r²SCAN predicts that substitutional Sn on the Zr site (SnZr) in monoclinic zirconia [P2_1/c] (charge state 0) has an average partial charge from Bader analysis of 3 zirconium atoms 3.5 Å away from the defect center of 2.66 e, a Bader partial charge q on one zirconium atom lying 3.6 Å from the defect center of 2.66 e and a Bader partial charge q on one oxygen atom lying 3.6 Å from the defect center of -1.30 e.

r²SCAN on r²SCAN+rVV10 geometries predicts that a Zr atom (bonded to 4 Cl, and to 2 O of the surface) of intact adsorbed ZrCl4 on dimerized Si(100) (2×1) fully covered by OH/H pairs, one per dimer, with the OH groups in line along one side of the row (θ = 0.85 nm⁻²) has a ground-state Bader charge of Zr of 2.43 e.